Computed values

[PET-OMat-S (machine-learned potential)] La3YS8 (P1) (remark: without LO-TO splitting): maximum zone-center phonon frequency (no LO-TO splitting) = 468 cm^-1
[PET-OMat-S (machine-learned potential)] BaScAu₂ (P4/mmm) (remark: without LO-TO splitting): maximum zone-center phonon frequency (no LO-TO splitting) = 161 cm^-1
[PBEsol] Pb₄SSe₂Te (R3m), +3% biaxial strain parallel to (112̄0) (remark: without LO-TO splitting): maximum zone-center phonon frequency (no LO-TO splitting) = 191 cm^-1
[WC] wurtzite MgTe (P63mc), +1.5% biaxial strain in the (0001) plane (remark: without LO-TO splitting): maximum zone-center phonon frequency (no LO-TO splitting) = 253 cm^-1
[WC] RbLi2As (R-3m) (remark: without LO-TO splitting): maximum zone-center phonon frequency (no LO-TO splitting) = 442 cm^-1
[MACE-MPA-0 (machine-learned potential)] La₃FeBi (R3m), +2% (0001) biaxial strain, out-of-plane dimension fixed (remark: without LO-TO splitting): maximum zone-center phonon frequency (no LO-TO splitting) = 106 cm^-1
[MACE-MPA-0+D3(BJ) (machine-learned potential)] AlSBr (Pmn2₁) (remark: without LO-TO splitting): maximum zone-center phonon frequency (no LO-TO splitting) = 465 cm^-1
[PET-OMat-S (machine-learned potential)] Ag₅Sn (P6̄2m), -1% biaxial strain parallel to (0001) (remark: without LO-TO splitting): maximum zone-center phonon frequency (no LO-TO splitting) = 141 cm^-1
[PBEsol] CoMo3 (Immm) (remark: without LO-TO splitting): maximum zone-center phonon frequency (no LO-TO splitting) = 269 cm^-1
[PBEsol] Mg4Rh2SnGe (P-6m2) (remark: without LO-TO splitting): maximum zone-center phonon frequency (no LO-TO splitting) = 296 cm^-1
[r2SCAN] Hf2RhPt3 (P4mm), on the lattice of Hf2RhAu3 (remark: without LO-TO splitting): maximum zone-center phonon frequency (no LO-TO splitting) = 159 cm^-1
[r2SCAN] Sn₂GePb₅ (Pm) (remark: without LO-TO splitting): maximum zone-center phonon frequency (no LO-TO splitting) = 170 cm^-1
[PET-MAD-S 1.6 (machine-learned potential)] Cu3In (I4/mmm) (remark: without LO-TO splitting): maximum zone-center phonon frequency (no LO-TO splitting) = 210 cm^-1
[HSE06] Y₃AuZn₂ (P4/mmm) (remark: without LO-TO splitting): maximum zone-center phonon frequency (no LO-TO splitting) = 157 cm^-1
[r²SCAN+D3(BJ)] TiSn2Se6 (C2/m), on the lattice of ZrSn2Se6 (remark: without LO-TO splitting): maximum zone-center phonon frequency (no LO-TO splitting) = 258 cm^-1
[PBEsol] phi-AgIn₂ (I4/mcm), -4.5% biaxial strain parallel to (110) (remark: without LO-TO splitting): maximum zone-center phonon frequency (no LO-TO splitting) = 215 cm^-1